Computed values

| compound | method | remark | static dielectric constant |
|---|---|---|---|
| a-Zr0.36Hf0.23Al0.22Si0.19O1.005N0.59 | r2SCAN | a learned potential made the glass | 16.434 |
| amorphous In79Ge21 oxide | r2SCAN | a learned potential made the glass | 14.610 |
| amorphous 41.8Ta2O5–58.2ZrO2 (mol%) | r2SCAN | a learned potential made the glass | 19.971 |
| amorphous 75.4Ta2O5–24.6HfO2 (mol%) | r2SCAN | a learned potential made the glass | 18.103 |